First-principles data

Within r²SCAN, BaMg2Ag4 [I4/mmm] is found to have a volume of 22 A^3/atom. orthorhombic YCuAl3 [Pnma] was studied in r²SCAN, where its 4d-projected electron count per Y site in the occupied bands equals 2.3, its centroid of the occupied Y 4d PDOS (E_F = 0) equals -2.10 eV, its 3d-projected electron count per Cu site in the occupied bands equals 9.7, its centroid of the occupied Cu 3d PDOS (E_F = 0) equals -4.34 eV, its 3p-projected electron count per Al site in the occupied bands equals 2.3 and its centroid of the occupied Al 3p PDOS (E_F = 0) equals -3.49 eV. Within r²SCAN, monoclinic Zr3CoZn [C2/m] is found to have a 4d-projected electron count per Zr site in the occupied bands of 3.2, a centroid of the occupied Zr 4d PDOS (E_F = 0) of -1.68 eV, a 3d-projected electron count per Co site in the occupied bands of 7.9, a centroid of the occupied Co 3d PDOS (E_F = 0) of -2.11 eV, a 3d-projected electron count per Zn site in the occupied bands of 9.9 and a centroid of the occupied Zn 3d PDOS (E_F = 0) of -7.18 eV. tetragonal Rb2CrCl5 [P4/mmm] was studied in r2SCAN+U+rVV10, where its main component V_zz of the EFG tensor at Rb equals 2.47 ×10²¹ V/m², its EFG asymmetry parameter η at the Rb site equals 0.91, its absolute value of the nuclear quadrupole coupling constant of rubidium equals 7.97 MHz, its maximum rubidium nuclear quadrupole resonance (NQR) frequency equals 4.50 MHz, its main component V_zz of the EFG tensor at Cr equals 6.46 ×10²¹ V/m² and its EFG asymmetry parameter η at the Cr site equals 0.00.